According to GFN1-xTB (tight binding), ordered Sn0.5Si0.125Ge0.375 (Cm) has a mixing energy relative to SnGe and SnSi in the Imm2 structure of -43.83 meV atom⁻¹.